DFT results

KMgScH6 in P-6m2 was studied in HSE06, where its theoretical lowest direct bandgap equals 2.250 eV.

Within HSE06@PBE, orthorhombic Hf3ZrO8 in Amm2 is found to have a theoretical lowest direct bandgap of 6.509 eV.